We ran Tersoff (force field) on SiGe (space group Fmmm, orthorhombic) (biaxially strained by -0.5% in the (001) plane) (remark: doubtful: it relaxed to a cell whose proportions differ from the given one's by over 8%) and found that its E(ε) − E(0) is 0.537 meV/atom and its avg. in-plane stress (+ = tension) is -0.767 GPa.